Q: What does DFT-HSE06 give for half-Heusler SnCoTi?
A: The magnetization M is 0.31 μB per atom.
In the lab, SnCoTi (F-43m) shows a saturation moment per atom of 0.119 μB (C1_b half-Heusler).

Task: estimate the vdW-DF3-opt2 result for CoB in Pnma, orthorhombic.
Answer: magnetization M 0.00 μB per atom